manganese gallate(010) slab (space group #12), 7.5 Å thin film
functional: BEEF-vdW
remark: not the ground state
largest spin moment on one atom: 4.512 μB

Ga2AlAs3 (space group #9), neutral As-site vacancy (VAs) (site 2 of 3), 48-atom supercell, referenced to the pure elements
functional: HSE06
remark: doubtful: it includes the strain energy of another functional's geometry
defect formation energy: 3.82 eV

Mg3HgTe4 (space group P-43m), Ga substituting for Hg, 1 in 4
functional: PBEsol
remark: doubtful
net spin moment of the cell: 0.481 μB
largest spin moment on one atom: 0.098 μB

Pt2Pd3Zn2(100) slab (space group #12), 13.1 Å thin film
functional: r2SCAN
mean distance to the nearest neighbour: 2.620 Å
distance between the film's outermost nuclei: 12.27 Å
shortest distance between two atoms: 2.596 Å

YPd2Bi (space group #123)
functional: PET-MAD-S 1.6 (machine-learned potential)
volume: 21.2 Å³ per atom

LaPdGeN(100) slab (space group #129), 7.9 Å thin film
functional: PBEsol
work function: 2.99 eV

Ti3CuAl8 (space group #44), neutral Ti-site vacancy (VTi) (site 2 of 3), 24 atoms per supercell
functional: r2SCAN
mean outward shift of the defect site's first shell of neighbours: -0.007 Å
largest shift of a host atom: 0.067 Å

Bi2Te2Se (space group #12)
functional: GFN1-xTB (tight binding)
shear modulus (Hill average): 16.41 GPa
Young's modulus (Hill average): 45.17 GPa
Poisson's ratio (Hill average): 0.376